Task: estimate the r²SCAN+rVV10 result for a neutral Cd vacancy (V_{Cd}) in Mg2CdZnSe4 [P3m1] (32-atom supercell) (remark: doubtful).
Answer: net spin magnetization integrated over the cell 0.117 μB and largest local magnetic moment (spin contribution) 0.044 μB

Q: What does DFT-LDA give for a Si dopant on an Al site (Si_{Al}) (site 2 of 2) in Al4TiGeO10 [Amm2] (doped with 25% silicon) (remark: doubtful)?
A: The net spin magnetization integrated over the cell is 0.386 μB and the largest local magnetic moment (spin contribution) is 0.366 μB.

Task: estimate the TM result for neutral interstitial H (H_{i}) in K2Mn3S4 [P2/c] (36-atom supercell) (remark: not the ground state).
Answer: net spin magnetization integrated over the cell 59 μB and largest local magnetic moment (spin contribution) 4.332 μB

Q: What does r²SCAN+SOC give for a neutral vanadium vacancy (Vac_{V}) in Ta3VN4 [P-6m2] (32-atom supercell) (remark: doubtful: the moment doesn't fit the electron count, so bands are partly filled on this k-mesh)?
A: The net spin magnetization integrated over the cell is 1.635 μB, the largest local magnetic moment (spin contribution) is 0.635 μB and the largest orbital moment magnitude on any atom is 0.036 μB.

Task: estimate the DFT (r2SCAN) result for neutral antisite Li on the Fe sublattice (Li_{Fe}) in LiAc2FeO6 [Fm-3m] (40-atom supercell) (remark: not the ground state).
Answer: net spin magnetization integrated over the cell 5 μB and largest local magnetic moment (spin contribution) 2.489 μB

Task: estimate the DFT (r2SCAN) result for a neutral Y-on-In antisite (site 2 of 2) in CsYIn2Cl6 [R3] (30-atom cell).
Answer: net spin magnetization integrated over the cell 2 μB and largest local magnetic moment (spin contribution) 0.564 μB

Task: estimate the DFT (PBEsol) result for a Nb dopant on a vanadium site (Nb_{V}) (site 1 of 4) in V2O3F3 [P1] (substituted fraction x = 1/12).
Answer: net spin magnetization integrated over the cell 6 μB and largest local magnetic moment (spin contribution) 0.665 μB

Q: What does SCAN0 give for neutral interstitial Li (Li_{i}) in HfVO4 [P2/c] (24-atom supercell)?
A: The net spin magnetization integrated over the cell is 5 μB and the largest local magnetic moment (spin contribution) is 1.809 μB.

Task: estimate the DFT (PBEsol) result for neutral antisite Ag on the Co sublattice (Ag_{Co}) in TaCo4Ag [F-43m] (24-atom supercell) (remark: doubtful).
Answer: net spin magnetization integrated over the cell 8.899 μB

Q: What does MS-PBEl give for a Cd dopant on a B site (Cd_{B}) in MnB2GeO6 [R-3] (substituted fraction x = 1/8)?
A: The net spin magnetization integrated over the cell is 19 μB and the largest local magnetic moment (spin contribution) is 4.582 μB.

Task: estimate the DFT (PBEsol) result for a Ca dopant on a La site (Ca_{La}) in La3YO6 [R-3] (substituted fraction x = 1/12).
Answer: net spin magnetization integrated over the cell 0.998 μB and largest local magnetic moment (spin contribution) 0.086 μB

Task: estimate the PBEsol+SOC result for Hg substituting for Li in LiSbF6 [R-3] (1 in 4).
Answer: net spin magnetization integrated over the cell 0.925 μB, largest local magnetic moment (spin contribution) 0.427 μB and largest orbital moment magnitude on any atom 0.001 μB

Task: estimate the DFT (PBEsol) result for a neutral Ba vacancy (V_{Ba}) in Ba2ZrTiO6 [P4mm] (30-atom supercell) (remark: doubtful: it relaxed to a cell whose proportions differ from the given one's by over 8%).
Answer: net spin magnetization integrated over the cell 1.468 μB and largest local magnetic moment (spin contribution) 0.118 μB

Task: estimate the EV93 result for a Cr dopant on a Si site (Cr_{Si}) in wadsleyite (Mg2SiO4) (substituted fraction x = 1/4).
Answer: net spin magnetization integrated over the cell 1.998 μB and largest local magnetic moment (spin contribution) 1.798 μB

Q: What does DFT (r2SCAN) give for a Sn dopant on a Sb site (Sn_{Sb}) (site 6 of 7) in In2Al6AsSb7 [P3m1] (substituted fraction x = 1/28) (remark: doubtful: the moment doesn't fit the electron count, so bands are partly filled on this k-mesh)?
A: The net spin magnetization integrated over the cell is 0.556 μB and the largest local magnetic moment (spin contribution) is 0.059 μB.

Q: What does DFT (r2SCAN) give for a Cr dopant on a Sn site (Cr_{Sn}) in Ba4PbSn3O12 [Im-3m] (substituted fraction x = 1/6)?
A: The net spin magnetization integrated over the cell is 2 μB and the largest local magnetic moment (spin contribution) is 1.877 μB.

Task: estimate the r²SCAN+D3(BJ)-ATM result for a Cu dopant on a Mg site (Cu_{Mg}) in Mg2Cd3S4Te [I-4m2] (doped with 25% copper).
Answer: net spin magnetization integrated over the cell 1 μB and largest local magnetic moment (spin contribution) 0.367 μB

Q: What does BEEF-vdW give for a neutral Cd vacancy (V_{Cd}) in CdInGaO4 [Cm] (28-atom supercell)?
A: The net spin magnetization integrated over the cell is 2.001 μB and the largest local magnetic moment (spin contribution) is 0.298 μB.

Q: What does HSE12s give for Ge substituting for B in Mg3BN3 [P4/mmm] (1 in 8) (remark: doubtful)?
A: The net spin magnetization integrated over the cell is 0.998 μB.

Task: estimate the DFT-LDA result for a Zr dopant on an In site (Zr_{In}) (4-fold site) in ordered In1.5Al0.5Se3 [Cm] (substituted fraction x = 1/12) (remark: doubtful).
Answer: net spin magnetization integrated over the cell 0.233 μB and largest local magnetic moment (spin contribution) 0.063 μB

Q: What does r²SCAN+rVV10 give for a Mn dopant on an Ag site (Mn_{Ag}) in chalcopyrite AgInTe2 (substituted fraction x = 1/8) (remark: doubtful: the moment doesn't fit the electron count, so bands are partly filled on this k-mesh)?
A: The net spin magnetization integrated over the cell is 4.191 μB and the largest local magnetic moment (spin contribution) is 4.318 μB.

Q: What does DFT (r2SCAN) give for a Te dopant on an I site (Te_{I}) (site 2 of 2) in K2NaYI6 [R3] (substituted fraction x = 1/18)?
A: The net spin magnetization integrated over the cell is 1 μB and the largest local magnetic moment (spin contribution) is 0.606 μB.

Q: What does BLYP give for a neutral O vacancy (V_{O}) (site 2 of 6) in SrTaNO2 [Pm] (30-atom supercell)?
A: The net spin magnetization integrated over the cell is 0.000 μB and the largest local magnetic moment (spin contribution) is 0.000 μB.

Q: What does DFT-LDA give for As substituting for S (next to 4 Zn) in Mg3Zn4S2Se5 [R3m] (1 in 6)?
A: The net spin magnetization integrated over the cell is 1 μB and the largest local magnetic moment (spin contribution) is 0.432 μB.

Task: estimate the DFT (r2SCAN) result for neutral antisite Cr on the Li sublattice (Cr_{Li}) in a sheet of LiCrBr4 (36-atom supercell).
Answer: net spin magnetization integrated over the cell 23 μB and largest local magnetic moment (spin contribution) 3.687 μB

Task: estimate the DFT-LDA result for a C dopant on a N site (C_{N}) (site 2 of 8) in Ga3AlB4N8 [Pm] (doped with 6.25% carbon) (remark: doubtful).
Answer: net spin magnetization integrated over the cell 0.500 μB and largest local magnetic moment (spin contribution) 0.284 μB

Task: estimate the DFT (r2SCAN) result for Sb substituting for S (site 1 of 2) in Zn2STe [R3m] (1 in 8) (remark: doubtful: the moment doesn't fit the electron count, so bands are partly filled on this k-mesh).
Answer: net spin magnetization integrated over the cell 0.555 μB and largest local magnetic moment (spin contribution) 0.071 μB

Task: estimate the DFT (r2SCAN) result for a Li dopant on a Ni site (Li_{Ni}) in La3NiAlS7 [P63] (substituted fraction x = 1/4) (remark: not the ground state).
Answer: net spin magnetization integrated over the cell 5 μB and largest local magnetic moment (spin contribution) 1.339 μB

Task: estimate the hybrid DFT (HSE06) result for a Cd dopant on a Rh site (Cd_{Rh}) in CuRhSnSe4 [Imma] (substituted fraction x = 1/4) (remark: doubtful).
Answer: net spin magnetization integrated over the cell 0.032 μB and largest local magnetic moment (spin contribution) 0.007 μB

Q: What does hybrid DFT (HSE06) give for a neutral W vacancy (Vac_{W}) in VW4O12 [I4/mmm] (34-atom supercell) (remark: doubtful)?
A: The net spin magnetization integrated over the cell is 1.114 μB and the largest local magnetic moment (spin contribution) is 0.533 μB.

Q: What does DFT (r2SCAN) give for a La dopant on a Sr site (La_{Sr}) in Sr2VPO7 [Cm] (substituted fraction x = 1/6)?
A: The net spin magnetization integrated over the cell is 1 μB and the largest local magnetic moment (spin contribution) is 0.450 μB.

Task: estimate the BEEF-vdW result for a neutral O vacancy (V_{O}) (4-fold site) in Sc2SiO5 [I41/amd] (32-atom supercell) (remark: doubtful: the moment doesn't fit the electron count, so bands are partly filled on this k-mesh).
Answer: net spin magnetization integrated over the cell 1.346 μB and largest local magnetic moment (spin contribution) 0.126 μB